DFT results

DD-r2SCANH run on Na2Li5O2Cl3 (space group I4/mmm) finished: smallest vertical gap relative to the band gap Eg, both from DD-r2SCANH = 0.35 eV
DD-r2SCANH with spin-orbit coupling run on Sn4SF6 (space group R3) finished: smallest vertical gap relative to the band gap Eg, both from DD-r2SCANH = 0.22 eV
DD-r2SCANH with spin-orbit coupling run on CaCdHf2O6 (space group Pmn21) finished: smallest vertical gap relative to the band gap Eg, both from DD-r2SCANH = 0.00 eV
DD-r2SCANH with spin-orbit coupling run on SrCaPb2O6 (space group Pmn21) finished: smallest vertical gap relative to the band gap Eg, both from DD-r2SCANH = 0.00 eV